Formula	Space group	Case	Theory	Nickel Bader net charge in the minimum-energy state [e]	Local magnetic moment on Ni in the most stable configuration [μB]	Defect relaxation volume in the ground state [Å^3]	Minimum Ni-Nb distance in the ground state [angstrom]
NbC	Fm-3m	Ni migration by the vacancy mechanism, on C's site, paired with a vacancy of C	r²SCAN	-1.08	0	6.6	2.39